Computed values

r²SCAN predicts that Ca4GeSi (space group Cmmm) has a net magnetization of 0.0 μB per atom.

GGA-PBEsol predicts that Ni3InGa2 (space group P2_12_12_1) has a net magnetization of 0.0 μB per atom.